Calculated properties

[HSE06@PBE] tungstic oxide [P4/nmm, No. 129], -2% isotropic strain within the (001) plane: calculated E_gap = 2.23 eV; vs experiment: unstrained WO3 (P21/c): band gap = 2.6 eV
[PBE0@PBE] tantalum(V) oxide [Cmmm, No. 65], +2.4% isotropic strain within the (010) plane: calculated E_gap = 4.42 eV; vs experiment: unstrained Ta2O5 (phase not stated): band gap = 4.2 eV (300 K)
[SCAN] AlInPSb [Pmm2, No. 25]: calculated E_gap = 0.35 eV
[HSE06@PBE] Al3Ga3PAs5 [P3m1, No. 156]: calculated E_gap = 1.31 eV